crystal & case & method & remark & ground-state spin multiplicity \\
\hline
gaseous NbCl4 & - & ωB97M-V//ωB97X-D3(BJ) & - & 2 \\
gaseous ZrH2F⁻ & anion of: fluorodihydridozirconium & ωB97M-V//ωB97X-D3(BJ) & a ground state's spin is unsure & 3 \\